Calculated properties

With r2SCAN+rVV10, we obtain for a (001)-oriented surface of Ag12TcAs3Se16 (No. 8) (remark: perhaps lowered by a distortion) a γ_surf of 0.36 J m⁻².
Calculations on Li6MgO4 (Cmcm) with r2SCAN meta-GGA yield a shear modulus of elasticity of 61 GPa and an elastic modulus of 147 GPa.
With r2SCAN meta-GGA, we obtain for BiAlO3 (No. 26) a heat of formation of -2.27 eV atom⁻¹.
Calculations on Cd10P2O4S9F4 (I-4) with HSE06 hybrid DFT yield a calculated VBM–CBM gap of 2.31 eV.
With r2SCAN+rVV10, we obtain for KSnCl3 (P212121) a shear modulus of elasticity of 8 GPa and an elastic modulus of 20 GPa.
Calculations on ReAlSi (No. 107) with r2SCAN meta-GGA yield a volume per atom of 13.5 Å³/atom.
With r2SCAN+U, we obtain for CuCrMo2O8 (No. 2) a ρ of 3.93 g cm⁻³ and an energy relative to competing phases of 44 meV atom⁻¹.
Calculations on LiCaYMoO6 (No. 7) with HSE06 hybrid DFT yield a calculated smallest direct gap of 4.05 eV and a calculated electronic band gap E_g with SOC included of 3.96 eV.